## Sr₃FeIr₂O₉ (Cmcm, #63)
PBE+U results
lattice parameter a: 5.632 Å
unit-cell parameter b: 9.766 Å
lattice constant c: 14.10 Å

## InGa₂AsSb₂ (Cm, #8), +2.4% [100] uniaxial strain
DFT (PBEsol) results
lattice parameter a: 14.68 Å
unit-cell parameter b: 4.303 Å
lattice constant c: 12.13 Å
crystallographic density Dx: 5.506 g/cc
mean nearest-neighbour (NN) spacing: 2.578 Å
shortest Sb nearest-neighbour distance: 2.624 Å

## ordered W₀.₅Mo₀.₅Te₂ (P6̄m2, #187)
rev-vdW-DF2 results
lattice parameter a: 3.535 Å
lattice constant c: 14.09 Å
crystallographic density Dx: 8.606 g/cc
mean nearest-neighbour (NN) spacing: 2.734 Å
shortest Te nearest-neighbour distance: 2.731 Å
maximum distance from Te to its first-shell neighbors: 2.737 Å

## Fe3Co2Ni (P4/mmm)
DFT (PBE) results
lattice parameter a: 2.883 Å
lattice constant c: 8.360 Å
crystallographic density Dx: 8.220 g/cc
mean nearest-neighbour (NN) spacing: 2.464 Å
shortest Ni nearest-neighbour distance: 2.470 Å
maximum distance from Ni to its first-shell neighbors: 2.883 Å

## ordered WS₁.₂₅Se₀.₇₅ (Cm, #8), (100)-plane biaxial strain: +2%
PBE+D3(BJ) results
lattice parameter a: 25.24 Å
unit-cell parameter b: 3.264 Å
lattice constant c: 5.651 Å
crystallographic density Dx: 8.289 g/cc
mean nearest-neighbour (NN) spacing: 2.452 Å
shortest W nearest-neighbour distance: 2.419 Å

## PdCoNi₆ (R3̄m, #166), 20 GPa
DFT (PBEsol) results
lattice parameter a: 3.866 Å
lattice constant c: 19.00 Å
crystallographic density Dx: 10.48 g/cc
mean nearest-neighbour (NN) spacing: 2.313 Å
shortest Ni nearest-neighbour distance: 2.282 Å
maximum distance from Ni to its first-shell neighbors: 2.848 Å

## WRuO₄ (Cmmm, #65), (010)-plane biaxial strain: -3%
DFT (PBE) results
lattice parameter a: 6.613 Å
unit-cell parameter b: 6.989 Å
lattice constant c: 2.745 Å
crystallographic density Dx: 9.132 g/cc
mean nearest-neighbour (NN) spacing: 1.943 Å
shortest O nearest-neighbour distance: 1.888 Å

## MgInAlO₄ (R3m, #160)
DFT (PBEsol) results
lattice parameter a: 3.285 Å
lattice constant c: 25.17 Å
crystallographic density Dx: 4.873 g/cc
mean nearest-neighbour (NN) spacing: 1.944 Å
shortest Al nearest-neighbour distance: 1.858 Å
maximum distance from Al to its first-shell neighbors: 1.897 Å